compound & space group & case & functional & remark & result \\
\hline
CoSi$_2$ & - & close-packed A-step edge (square microfacet) on the (111) face, fluorite structure, unreconstructed, terraces terminated by a complete Si-Co-Si trilayer, single-layer step, from vicinal (223) with terrace width 15.2 Å, third most stable edge termination in PBEsol at mid-range chemical potentials, lowest-coordinated atom 4-fold Co, Si deficit of 1 per period relative to bulk plus terraces & RPBE on rescaled PBEsol geometries & the same calculation in r2SCAN+rVV10 missed its lab check & step-edge formation energy per repeat (Δμ at the centre of the window between the elemental limits) 1157 meV; step formation energy β per unit length (chemical potentials halfway between the elemental limits) 303.8 meV/Å; cobalt-rich step-edge formation energy per repeat (μ_Co at its pure-element value) 839 meV; silicon-rich step-edge formation energy per repeat (μ_Si at its pure-element value) 1475 meV \\
RuAl & Pm-3m & step along [011] on the Al-ended (100) surface, unreconstructed, one layer high, from the vicinal (2 -1 1) surface with terraces 4.2 Å wide, lowest-energy edge termination in PBEsol at midway chemical potentials, whose least coordinated atom is Al with 6 neighbours, stoichiometric & LDA on rescaled PBEsol geometries & the same calculation in r2SCAN+rVV10 missed its lab check & ledge formation energy per edge repeat unit 1356 meV; E$_{step}$ per unit length 323.7 meV/Å \\
NiAl & Pm$\bar{3}$m & step along [010] on the Al-terminated (100) surface, vicinal (501), terrace width = 14.3 Å, step height = 1 layer, unreconstructed, minimum-energy edge termination (PBEsol, midpoint μ), CN_min = 8 (Al), Al deficit vs bulk + terraces = 0.5 atoms/period & r2SCAN+rVV10 on rescaled PBEsol geometries & this method missed its lab check; not converged with the slab's thickness or the k-mesh & step-edge formation energy per repeat (Δμ at the centre of the window between the elemental limits) 51 meV; step formation energy β per unit length (chemical potentials halfway between the elemental limits) 17.7 meV/Å; nickel-rich step-edge formation energy per repeat (μ_Ni at its pure-element value) -294 meV; aluminum-rich step-edge formation energy per repeat (μ_Al at its pure-element value) 395 meV \\
WSi2 & - & step along [1-11] on the (110) surface, C11b structure, unreconstructed, one layer high, from the vicinal (3 2 -1) surface with terraces 9.8 Å wide, second lowest-energy edge termination in PBEsol at midway chemical potentials, whose least coordinated atom is Si with 5 neighbours, with 1 more Si atom per period than the crystal and its terraces would have & LDA on rescaled PBEsol geometries & the same calculation in r2SCAN+rVV10 missed its lab check & step-edge formation energy per repeat (Δμ at the centre of the window between the elemental limits) 520 meV; step formation energy β per unit length (chemical potentials halfway between the elemental limits) 115.5 meV/Å; tungsten-rich step-edge formation energy per repeat (μ_W at its pure-element value) 844 meV; silicon-rich step-edge formation energy per repeat (μ_Si at its pure-element value) 196 meV \\
Ta & Im-3m & step along [1-11] on the (110) surface, unreconstructed, one layer high, from the vicinal (4 3 -1) surface with terraces 9.4 Å wide & LDA on rescaled PBEsol geometries & the same calculation in r2SCAN+rVV10 missed its lab check & ledge formation energy per edge repeat unit 526 meV; E$_{step}$ per unit length 186.5 meV/Å \\
Rh & Fm$\bar{3}$m & step running along the [010] direction on the (100) facet, obtained from the unreconstructed stepped (501) surface with single-layer steps and 9.4 Å terraces & PBEsol & the same calculation in r2SCAN+rVV10 missed its lab check & ledge formation energy per edge repeat unit 470 meV; E$_{step}$ per unit length 124.6 meV/Å \\
W & Im$\bar{3}$m & step running along the [1$\bar{1}$0] direction on the (110) facet, obtained from the unreconstructed stepped (9 9 $\bar{2}$) surface with single-layer steps and 14.2 Å terraces & r2SCAN+rVV10 on rescaled PBEsol geometries & this method missed its lab check & ledge formation energy per edge repeat unit 1123 meV; E$_{step}$ per unit length 250.5 meV/Å \\
Mo & Im-3m & step along [001] on the (110) surface, unreconstructed, one layer high, from the vicinal (310) surface with terraces 4.4 Å wide & r2SCAN+rVV10 on rescaled PBEsol geometries & this method missed its lab check & ledge formation energy per edge repeat unit 689 meV; E$_{step}$ per unit length 218.8 meV/Å \\
Ir & Fm$\bar{3}$m & open ledge with line direction [11$\bar{2}$] on the (111)-oriented surface, obtained from the unreconstructed stepped (354) surface with single-layer steps and 10.8 Å terraces & r2SCAN+rVV10 on rescaled PBEsol geometries & this method missed its lab check & ledge formation energy per edge repeat unit 1399 meV; E$_{step}$ per unit length 296.9 meV/Å \\
MoSi$_2$ & - & step running along the [001] direction on the (110) facet, C11b structure, unreconstructed, one layer high, from the vicinal (320) surface with terraces 11.3 Å wide & r2SCAN+rVV10 on rescaled PBEsol geometries & this method missed its lab check & ledge formation energy per edge repeat unit 1221 meV; E$_{step}$ per unit length 156.3 meV/Å \\
TiN & Fm-3m & open step along [11-2] on the N-ended (111) surface, unreconstructed, one layer high, from the vicinal (153) surface with terraces 4.5 Å wide, second lowest-energy edge termination in PBEsol at midway chemical potentials, whose least coordinated atom is N with 2 neighbours, stoichiometric & LDA on rescaled PBEsol geometries & the same calculation in r2SCAN+rVV10 missed its lab check; may include a rearrangement that the flat terrace's cell can't make; the unreconstructed terrace may be unstable against steps & ledge formation energy per edge repeat unit 988 meV; E$_{step}$ per unit length 192.9 meV/Å \\
Al & Fm-3m & open step along [11-2] on the (111) surface, unreconstructed, one layer high, from the vicinal (132) surface with terraces 5.7 Å wide & LDA on rescaled PBEsol geometries & the same calculation in r2SCAN+rVV10 missed its lab check & ledge formation energy per edge repeat unit 465 meV; E$_{step}$ per unit length 95.2 meV/Å \\
Cu & Fm$\bar{3}$m & step running along the [001] direction on the (110) facet, obtained from the unreconstructed stepped (430) surface with single-layer steps and 8.8 Å terraces & r2SCAN+rVV10 on rescaled PBEsol geometries & this method missed its lab check & ledge formation energy per edge repeat unit 169 meV; E$_{step}$ per unit length 47.4 meV/Å \\
Ru & P6$_3$/mmc & [$\bar{1}$2$\bar{1}$0] step (for a miscut toward (0001)) on the (10$\bar{1}$1) surface, monolayer-high step on the unreconstructed (30$\bar{3}$4) vicinal surface, 15.6 Å wide terraces with closely spaced top two planes, edge termination second lowest in PBEsol energy, with 7-fold coordinated Ru as its least coordinated atom & LDA on rescaled PBEsol geometries & the same calculation in r2SCAN+rVV10 missed its lab check; depends on the convention for the terraces' area, here their perpendicular projection & ledge formation energy per edge repeat unit 495 meV; E$_{step}$ per unit length 185.1 meV/Å \\
Co & P6$_3$/mmc & open ledge with line direction [1$\bar{1}$00] on the (0001)-oriented surface, vicinal (1 1 $\bar{2}$ 10), 6.1 Å terraces, step height 1 ML, no reconstruction, avg. of 2 alternating steps & RPBE on rescaled PBEsol geometries & the same calculation in r2SCAN+rVV10 missed its lab check & ledge formation energy per edge repeat unit 743 meV; E$_{step}$ per unit length 170.6 meV/Å \\
NiSi$_2$ & - & close-packed A-step edge (square microfacet) on the (111) face, fluorite structure, unreconstructed, full Si-Ni-Si trilayer termination, single-layer step on vicinal (335), terrace width 12.1 Å, second most stable edge in PBEsol at midpoint chemical potentials, lowest-coordinated edge atom 5-fold Si, 1 excess Si per period relative to bulk and terraces & LDA on rescaled PBEsol geometries & the same calculation in r2SCAN+rVV10 missed its lab check & step-edge formation energy per repeat (Δμ at the centre of the window between the elemental limits) 965 meV; step formation energy β per unit length (chemical potentials halfway between the elemental limits) 254.4 meV/Å; nickel-rich step-edge formation energy per repeat (μ_Ni at its pure-element value) 1310 meV; silicon-rich step-edge formation energy per repeat (μ_Si at its pure-element value) 620 meV \\
Ti & P6$_3$/mmc & close-packed step edges (alternating A/B) on the (0001) face, vicinal (01$\bar{1}$6), 7.5 Å terraces, step height 1 ML, no reconstruction, avg. of 2 alternating steps & PBEsol & the same calculation in r2SCAN+rVV10 missed its lab check & ledge formation energy per edge repeat unit 252 meV; E$_{step}$ per unit length 86.9 meV/Å \\